WC predicts that La5CoIn in P4/mmm has a N(E) within ~0.4 eV of EF of 1.208 states/eV per atom.

r²SCAN predicts that Fe5C2 in C2/c has a N(E) within ~0.4 eV of EF of 0.560 states/eV per atom, a spin polarisation near the Fermi level of -43.07 % and a maximum spin magnetic moment on a single atom of 2.546 μ_B.

HSE12 gives Ga2Pd4ScMg in P4/mmm a N(E) within ~0.4 eV of EF of 0.331 states/eV per atom.

BLYP+D3(BJ) predicts that a neutral K-site vacancy (VK) in KAsS3 in P21 (30-atom cell, chemical potentials of the pure elements) (remark: doubtful: it includes the strain energy of another functional's geometry) has a formation enthalpy of 4.60 eV.

HSE06 predicts that a neutral Cu-site vacancy (VCu) in CuAuBa2 in Pmc21 (cell size N_atoms = 32) has a N(E) within ~0.4 eV of EF of 0.581 states/eV per atom.

HISS predicts that Mo2Sm2C3 in C2/m has a N(E) within ~0.2 eV of EF of 0.390 states/eV per atom, a spin polarisation near the Fermi level of 18.86 % and a maximum spin magnetic moment on a single atom of 5.003 μ_B.

r²SCAN predicts that a neutral Rh vacancy in Ru3RhAl4 in I4/mmm (40-atom cell, from the pure elements) has a formation enthalpy of 2.90 eV.

MS1 gives a (110)-oriented surface of AuBa2P in Fm-3m (d_slab = 13.8 Å) (remark: doubtful: it includes the strain energy of another functional's geometry) a surface energy γ of 0.49 J/m².

PBEsol gives a (100)-oriented surface of Co2SrGeP in I4mm (d_slab = 3.8 Å) a N(E) within ~0.2 eV of EF of 0.757 states/eV per atom.

HISS gives a (001)-oriented surface of LuGdO3 in Pnma (d_slab = 8.4 Å) an E_vac − E_VBM of 6.92 eV.

r²SCAN gives the (100) surface of NaCuF3 in Pnma (5.6 Å film) an E_vac − E_VBM of 6.83 eV.

rev-vdW-DF2 gives Mo5Se9Te in Cm a hole effective mass mh* harmonically averaged over directions of 1.048 m₀.